DFT results

The 193Ir Mössbauer spectrum of ruthenium iridium germanide RuIrGe₂ (Pmc2₁, no. 26) was studied in r2SCAN, where its iridium quadrupole splitting Δ equals 3.15 mm/s, its zz component of the Ir electric-field-gradient tensor in its principal axis system equals 19.5 ×10²¹ V/m² and its Ir-site field-gradient asymmetry parameter equals 0.55.

Within r2SCAN, the 193Ir Mössbauer spectrum of La4IrSi (P21/m) is found to have an iridium quadrupole splitting Δ of -4.16 mm/s, a zz component of the Ir electric-field-gradient tensor in its principal axis system of -23.8 ×10²¹ V/m² and an Ir-site field-gradient asymmetry parameter of 0.91.

Within r2SCAN, the 193Ir Mössbauer spectrum of V₆MoIr intermetallic (Amm2, no. 38) is found to have an iridium quadrupole splitting Δ of 0.32 mm/s, a zz component of the Ir electric-field-gradient tensor in its principal axis system of 1.92 ×10²¹ V/m² and an Ir-site field-gradient asymmetry parameter of 0.66.

The 193Ir Mössbauer spectrum of Ni₃Ir intermetallic (I4/mmm, no. 139) was studied in r2SCAN, where its iridium quadrupole splitting Δ equals -0.46 mm/s, its zz component of the Ir electric-field-gradient tensor in its principal axis system equals -2.99 ×10²¹ V/m² and its Ir-site field-gradient asymmetry parameter equals 0.00.

Within r2SCAN, the 197Au Mössbauer spectrum of AgAu4Zn3 (P4/mmm) is found to have a gold quadrupole splitting Δ of 0.70 mm/s, a zz component of the Au electric-field-gradient tensor in its principal axis system of 5.99 ×10²¹ V/m² and an Au-site field-gradient asymmetry parameter of 0.82.

Within r2SCAN, the 197Au Mössbauer spectrum of Y2Ag2Au (I4/mmm) is found to have a gold quadrupole splitting Δ of -0.76 mm/s, a zz component of the Au electric-field-gradient tensor in its principal axis system of -7.12 ×10²¹ V/m² and an Au-site field-gradient asymmetry parameter of 0.00.

Within r2SCAN, the 193Ir Mössbauer spectrum of titanium iridium nitride Ti₃IrN (Cmcm, no. 63) is found to have an iridium quadrupole splitting Δ of -3.05 mm/s, a zz component of the Ir electric-field-gradient tensor in its principal axis system of -18.0 ×10²¹ V/m² and an Ir-site field-gradient asymmetry parameter of 0.78.

The 197Au Mössbauer spectrum of barium gold tin germanide BaAuSnGe₂ (I4mm, no. 107) was studied in r2SCAN, where its gold quadrupole splitting Δ equals -0.05 mm/s.